Q: What does r2SCAN give for RuTc(PO$_4$)$_3$ in R$\bar{3}$?
A: The largest site-resolved magnetic moment is 1.64 μB, the spontaneous magnetization is 0.00 T and the energy gain of the FM state over the most stable alternative spin configuration is -81.3 meV per magnetic atom.

Q: What does r2SCAN give for HfTaCo$_2$ in Fm$\bar{3}$m?
A: The largest site-resolved magnetic moment is 1.53 μB, the spontaneous magnetization is 0.56 T, the spin polarization ratio at the Fermi energy (absolute value) is 76 % and the energy gain of the FM state over the most stable alternative spin configuration is 16.9 meV per magnetic atom.

Task: estimate the r2SCAN result for MnCN$_2$ in I$\bar{4}$2d.
Answer: largest site-resolved magnetic moment 3.92 μB, spontaneous magnetization 0.00 T and energy gain of the FM state over the most stable alternative spin configuration -119 meV per magnetic atom

Q: What does r2SCAN give for GdCr$_2$GaGe in I4mm?
A: The largest site-resolved magnetic moment is 7.11 μB, the spontaneous magnetization is 0.90 T, the spin polarization ratio at the Fermi energy (absolute value) is 4 % and the energy gain of the FM state over the most stable alternative spin configuration is -220 meV per magnetic atom.

Task: estimate the r2SCAN result for BaCaTc$_2$O$_6$ in I4/mcm.
Answer: largest site-resolved magnetic moment 1.43 μB, spontaneous magnetization 0.00 T and energy gain of the FM state over the most stable alternative spin configuration -359 meV per magnetic atom

Q: What does r2SCAN give for La$_3$FeSb$_6$ in C222?
A: The largest site-resolved magnetic moment is 2.89 μB, the spontaneous magnetization is 0.00 T, the spin polarization ratio at the Fermi energy (absolute value) is 0.0 % and the energy gain of the FM state over the most stable alternative spin configuration is -120 meV per magnetic atom.

Task: estimate the r²SCAN+rVV10 result for AlCrO$_3$ in R$\bar{3}$.
Answer: largest site-resolved magnetic moment 2.37 μB, spontaneous magnetization 0.00 T and energy gain of the FM state over the most stable alternative spin configuration -100 meV per magnetic atom

Q: What does r²SCAN+U give for Rb$_2$VCl$_4$ in I4/mmm?
A: The largest site-resolved magnetic moment is 2.51 μB, the spontaneous magnetization is 0.00 T and the energy gain of the FM state over the most stable alternative spin configuration is -31 meV per magnetic atom.

Q: What does r²SCAN+U give for Cs2CeInI6 in Fm-3m (remark: the magnetic order is undecided)?
A: The largest site-resolved magnetic moment is 1.03 μB, the spontaneous magnetization is 0.00 T and the energy gain of the FM state over the most stable alternative spin configuration is 0.0 meV per magnetic atom.

Task: estimate the r2SCAN result for Cs$_4$Li$_2$RuP$_4$ in P$\bar{4}$2m.
Answer: largest site-resolved magnetic moment 0.82 μB, spontaneous magnetization 0.00 T and energy gain of the FM state over the most stable alternative spin configuration -65 meV per magnetic atom

Task: estimate the HSE06 result for Rb$_2$OsO$_4$ in P$\bar{6}$2m.
Answer: largest site-resolved magnetic moment 0.72 μB and spontaneous magnetization 0.00 T

Task: estimate the r²SCAN+U result for MnGeF$_8$ in Imm2.
Answer: largest site-resolved magnetic moment 2.37 μB, spontaneous magnetization 0.00 T and energy gain of the FM state over the most stable alternative spin configuration -1 meV per magnetic atom

Task: estimate the r²SCAN+U result for V$_2$(PO$_4$)$_3$ in C2 (remark: the magnetic order is undecided).
Answer: largest site-resolved magnetic moment 0.78 μB, spontaneous magnetization 0.05 T and energy gain of the FM state over the most stable alternative spin configuration 1 meV per magnetic atom

Q: What does r2SCAN give for Na$_3$Tl$_2$OsO$_6$ in C2/m?
A: The largest site-resolved magnetic moment is 0.50 μB, the spontaneous magnetization is 0.07 T, the spin polarization ratio at the Fermi energy (absolute value) is 100 % and the energy gain of the FM state over the most stable alternative spin configuration is 17 meV per magnetic atom.

Task: estimate the r2SCAN result for Cs$_2$RuH$_6$Te in Cm.
Answer: largest site-resolved magnetic moment 0.47 μB, spontaneous magnetization 0.00 T and energy gain of the FM state over the most stable alternative spin configuration -28 meV per magnetic atom

Q: What does r²SCAN+rVV10 give for FeVOF$_6$ in P2$_1$?
A: The largest site-resolved magnetic moment is 3.98 μB, the spontaneous magnetization is 0.00 T and the energy gain of the FM state over the most stable alternative spin configuration is -150 meV per magnetic atom.